Calculated properties

Q: What does ωB97M-V/SMD//B3LYP-D4 give for OH⁻-induced splitting of Si(GeH3)(OH)2-GeH3 (SiGe model cluster) at its Si–Ge bond under aqueous conditions (2 further explicit waters, etchant at 1 mol/L, associative path) (remark: this method missed its lab check; ωB97M-V's barriers for Ge and SiGe are far above those from measured etch rates)?
A: The activation free energy at 25 °C (largest rise from the reactants or any earlier minimum) is 51.9 kJ/mol, the log10(k_Eyring/s⁻¹) per bond at 25 °C with 1 mol/L etchant is 3.7 and the log10 of the bimolecular Eyring rate constant per bond (L mol⁻¹ s⁻¹, 25 °C, dilute limit) is 7.9.